Crystal  Symmetry  System  measured  Method  Remark  Formation energy [eV per atom]
TiSiO4  P2, No. 3  -  -  PBEsol  -  -2.87
ordered Cd0.8Zn0.2Se0.8Te0.2  R3m, No. 160  -  -  PBE  -  -0.57
Y4GaAlSb6  Pm  -  -  PET-OMat-S (machine-learned potential)  -  -0.56
GaAlN2  P3m1  -  -  LDA  doubtful: it includes the strain energy of another functional's geometry  -1.19
TiRuPtAl  P4mm, No. 99  -  -  PBE  -  -0.87
delta-TaN  -  -  TaN (phase not stated): formation enthalpy = -252.3 kJ/mol (298 K)  PET-OMAD-S (machine-learned potential)  -  -1.08
RuRhAl2  P4/mmm, No. 123  -  -  PW91  doubtful: it includes the strain energy of another functional's geometry  -0.88
V3PdHg8  P4/mmm, No. 123  -  -  optB88-vdW  doubtful: it includes the strain energy of another functional's geometry  0.06
NiIn2O4  I4/mmm, No. 139  -  -  PBEsol  doubtful  -1.03
PdNiTe4  P2/m  -  -  PBE+D3(BJ)  -  -0.30
Sr2NBr  R-3m, No. 166  -  -  PET-MAD-S 1.6 (machine-learned potential)  -  -1.59
Cu2PbPAs  P4mm, No. 99  -  -  LDA  doubtful: it includes the strain energy of another functional's geometry  0.12
CaFeSi2O6  C2/c, No. 15  -  formation enthalpy = -2839.9 kJ/mol (hedenbergite, 298 K)  PBE+U  -  -3.02
Ge7C  Cm  -  -  PBEsol  -  0.27
Al4C2Sn  R3m  -  -  r²SCAN  doubtful: it includes the strain energy of another functional's geometry  0.05
TaNb3N4  P3m1  -  -  LDA  -  -1.38
NaBiS2  I41/amd  -  -  SevenNet-l3i5+D3(BJ) (machine-learned potential)  -  -0.87
WTa3Se6Te2  P3m1, No. 156  -  -  rev-vdW-DF2  -  -0.59
Ba2YInTe5  Cmc21, No. 36  -  -  optB88-vdW  doubtful: it includes the strain energy of another functional's geometry  -1.38
A15 Nb3Ga  Pm-3n, No. 223  -  -  MACE-MPA-0 (machine-learned potential)  -  -0.21
CuZnO2  P4mm, No. 99  -  -  rVV10  -  -0.85
KMn3TaO9  Pmn21  -  -  PBE+U  -  -2.18
MgZn2-type ScFe2  -  ferromagnetically ordered  -  r²SCAN  doubtful: it includes the strain energy of another functional's geometry  -0.11
BaMgF4  R-3m, No. 166  -  -  PBEsol  -  -3.50
MnNbO4  I-4m2, No. 119  -  -  PBE  -  -2.23
ordered WS0.5Se1.5  P3m1, No. 156  -  -  LDA  doubtful: it includes the strain energy of another functional's geometry  -0.71
ordered Sc0.75In0.25N  C2/m, No. 12  -  -  PBEsol  -  -1.50
Sn7C  P3m1, No. 156  -  -  PET-MAD-S 1.6 (machine-learned potential)  -  0.48
ordered NaTa0.5Nb0.5O3  R3, No. 146  -  -  MACE-MPA-0 (machine-learned potential)  -  -2.70
L12 NbRh3  -  -  -  MACE-MPA-0 (machine-learned potential)  -  -0.52
Pd6GeSi2  P-6, No. 174  -  -  MACE-MPA-0 (machine-learned potential)  -  -0.65
ScInSi2O7  C2/m  -  -  SevenNet-0 (machine-learned potential)  -  -2.75